First-principles data

Calculations on a free-standing (010) film of 6 cation layers cut from monoclinic (P21/c) Hf0.5Zr0.5O2 (Hf and Zr in alternate planes, bare) with r²SCAN+rVV10 (remark: not checked against measurements; the k-mesh can miss a band edge) yield an ionization energy averaged over both surfaces of 8.25 eV, an Eea averaged over the two sides of 4.13 eV and a calculated band gap Eg (counting any surface states) of 4.12 eV.
Calculations on a free-standing (010) slab of polar orthorhombic (Pca21) ZrO₂ with 6 cation layers (polar axis c, with 1 × (O replaced by 2 F) on each face per 27 Å² cell) with r²SCAN+rVV10 (remark: not checked against measurements; the k-mesh can miss a band edge) yield an ionization energy averaged over both surfaces of 8.90 eV, an Eea averaged over the two sides of 4.44 eV and a calculated band gap Eg (counting any surface states) of 4.46 eV.
Calculations on a free-standing (101) slab of polar orthorhombic (Pca21) HfO₂ with 8 cation layers (polar axis c, in-plane lattice relaxed, with areas as cut, with 1 × (OH⁻ added on the positive face and H⁺ added on the negative face) per 36 Å² cell) with r²SCAN+rVV10 (remark: not checked against measurements; sensitive to the arrangement of H; the k-mesh can miss a band edge) yield an ionization energy (IE) of the surface toward which the polarization points of 6.23 eV, a VBM depth below the vacuum level of the negative polar face of 6.22 eV, an E_vac − E_CBM at the positive polar face of 1.70 eV, an electron affinity E_vac − EC on the side with negative bound polarization charge of 1.69 eV and a calculated band gap Eg (counting any surface states) of 4.53 eV.